Computed values

Compound & Space group & Theory & Result \\
\hline
Zn$_3$Ni$_3$(AsO$_4$)$_4$ & P2$_1$/c, #14 & r2SCAN+U & magnetization M 0.00 μB/atom \\
BaZr(PO4)2 & P-3m1 & r2SCAN & ρ$_{calc}$ 3.83 g cm⁻³; signed distance to the hull of all other phases (positive above) 7 meV atom⁻¹; atomization energy per atom 6.16 eV atom⁻¹ \\
TlScSe$_2$ & R$\bar{3}$m, #166 & r2SCAN+rVV10 & ρ$_{calc}$ 6.59 g cm⁻³; signed distance to the hull of all other phases (positive above) -45 meV atom⁻¹; atomization energy per atom 4.45 eV atom⁻¹ \\
ordered LiSn$_{0.5}$Si$_{0.5}$S$_2$ & I$\bar{4}$2m, #121 & G0W0 from r2SCAN (with r2SCAN's spin-orbit coupling added) & calculated G0W0+SOC direct band gap 2.73 eV; smallest vertical gap minus band gap by single-shot GW including spin-orbit effects 0.03 eV \\